A Cu-on-Zn substitution (Cu_Zn) (site 1 of 2) in MgZn2O3 [No. 156] (substitution level 1/8) was studied in r2SCAN meta-GGA, where its substitution energy equals 2.62 eV.
Within DFT-LDA, an As-on-S substitution (As_S) in Pb4SSeTe2 [No. 160] (substitution level 1/4) (remark: doubtful) is found to have a substitution energy of 1.52 eV.
A Pt-on-Ti substitution (Pt_Ti) in CuTi2S4 [No. 141] (substitution level 1/8) was studied in MACE-MPA-0 (machine-learned potential), where its substitution energy equals 3.15 eV.
Within DFT (PBEsol), an I-on-Te substitution (I_Te) (site 4 of 5) in As3SbSeTe5 [No. 1] (substitution level 1/15) is found to have a substitution energy of -0.08 eV.
Within DFT (PBE), Cd substituting for Tl in Li5TlIn [R3m] (1 in 4) is found to have a substitution energy of 0.15 eV.
Within DFT (PBEsol), a Ge-on-Al substitution (Ge_Al) in Co4Ti3Al [No. 229] (substitution level 1/4) is found to have a substitution energy of 0.58 eV.
Within SevenNet-l3i5 (machine-learned potential), a Mn-on-Ti substitution (Mn_Ti) in C54 titanium disilicide (substitution level 1/12) is found to have a substitution energy of 0.98 eV.
Ga substituting for Mg in Mg4SnSiO8 [F-43m] (1 in 8) was studied in PET-OMAD-S (machine-learned potential), where its substitution energy equals 3.37 eV.
Within DFT (PBEsol), a Sb-on-Ge substitution (Sb_Ge) (site 1 of 3) in SnGe [No. 156] (substitution level 1/12) is found to have a substitution energy of 0.32 eV.
A Sb-on-Mo substitution (Sb_Mo) in Mo3InSe3 [No. 176] (substitution level 1/12) was studied in AM05 (remark: doubtful: it includes the strain energy of another functional's geometry), where its substitution energy equals 2.69 eV.
A Pb-on-In substitution (Pb_In) in InAl3O6 [No. 146] (substitution level 1/4) was studied in TPSS (remark: doubtful: it includes the strain energy of another functional's geometry), where its substitution energy equals 2.66 eV.
Within SevenNet-0 (machine-learned potential), a Cu-on-Mn substitution (Cu_Mn) in MnFe2NiB2 [No. 42] (substitution level 1/6) is found to have a substitution energy of 0.70 eV.
Within DFT (PBE), a F-on-O substitution (F_O) (4-fold site) in hexagonal lanthana (substitution level 1/18) is found to have a substitution energy of 0.92 eV.
A Hf-on-Ti substitution (Hf_Ti) (site 3 of 3) in VTi3Si4 [No. 47] (substitution level 1/12) was studied in DFT (PBEsol), where its substitution energy equals 0.39 eV.
An Ag-on-Hg substitution (Ag_Hg) in MgPtHgSi [No. 186] (substitution level 1/8) was studied in DFT (PBE), where its substitution energy equals -0.82 eV.
Within optB88-vdW, a Sb-on-Te substitution (Sb_Te) in MoReS3Te [No. 156] (substitution level 1/4) (remark: doubtful: it includes the strain energy of another functional's geometry) is found to have a substitution energy of -0.25 eV.
A Mo-on-Nb substitution (Mo_Nb) in NbSi2 (niobium disilicide) [No. 151] (substitution level 1/9) was studied in DFT (PBEsol), where its substitution energy equals 0.34 eV.
Within SevenNet-l3i5 (machine-learned potential), Hf substituting for Ti in D022 TiAl3 [I4/mmm] (1 in 9) is found to have a substitution energy of 0.16 eV.
S substituting for B in RhB [P63/mmc] (1 in 16) was studied in DFT (PBE) (remark: doubtful: it includes the strain energy of another functional's geometry), where its substitution energy equals 2.96 eV.
Within PBE+D3(BJ), As substituting for S (site 4 of 4) in MoSSe [Cm] (1 in 8) is found to have a substitution energy of 1.81 eV.
A Mg-on-Li substitution (Mg_Li) in LiBGeO4 [No. 82] ((001)-oriented, in-plane biaxial strain of -1.2%, 1 of 8 sites doped) was studied in DFT-LDA (remark: doubtful: it includes the strain energy of another functional's geometry), where its substitution energy equals 1.50 eV.
A Ca-on-La substitution (Ca_La) in D03 Mg3La (substitution level 1/8) was studied in r2SCAN meta-GGA (remark: doubtful: it includes the strain energy of another functional's geometry), where its substitution energy equals 0.39 eV.
A Pb-on-Cu substitution (Pb_Cu) in chalcopyrite copper gallium disulfide [No. 122] (substitution level 1/8) was studied in PBE+D3 (remark: doubtful: it includes the strain energy of another functional's geometry), where its substitution energy equals 2.59 eV.
Within WC, Pb substituting for Sn in ZnSnF6 [Pm] (1 in 4) (remark: doubtful: it includes the strain energy of another functional's geometry) is found to have a substitution energy of 2.62 eV.
A Ge-on-Ga substitution (Ge_Ga) in In2GaTe2Se [No. 156] (substitution level 1/4) was studied in DFT (PBEsol), where its substitution energy equals 0.37 eV.
Within PET-OMat-S (machine-learned potential), a Zn-on-Al substitution (Zn_Al) (next to 6 Al and 8 Ru) in Ru2Cu3Al5 [No. 123] (substitution level 1/20) is found to have a substitution energy of 1.63 eV.
Within PET-OMat-S+D3(BJ) (machine-learned potential), a Cr-on-Mo substitution (Cr_Mo) in WMoS2Se2 [No. 187] (substitution level 1/4) is found to have a substitution energy of 0.83 eV.
A B-on-C substitution (B_C) in Nb2CN [No. 187] (substitution level 1/12) was studied in MACE-MPA-0 (machine-learned potential), where its substitution energy equals 0.47 eV.
A Na-on-Hf substitution (Na_Hf) in HfTi2C3 [No. 164] (substitution level 1/4) was studied in MACE-MPA-0 (machine-learned potential), where its substitution energy equals 6.35 eV.
A Pb-on-Ga substitution (Pb_Ga) (site 2 of 2) in In2Ga2AlSb5 [No. 5] (substitution level 1/6) was studied in DFT (PBEsol), where its substitution energy equals 0.98 eV.
Within MACE-MPA-0 (machine-learned potential), Cl substituting for S in Ga2SeS [P-6m2] (1 in 8) (remark: doubtful: it includes the strain energy of another functional's geometry) is found to have a substitution energy of 0.26 eV.
Within PET-MAD-S 1.6 (machine-learned potential), a P-on-B substitution (P_B) (site 2 of 3) in hP12-tungsten diboride [No. 194] (substitution level 1/32) is found to have a substitution energy of 4.28 eV.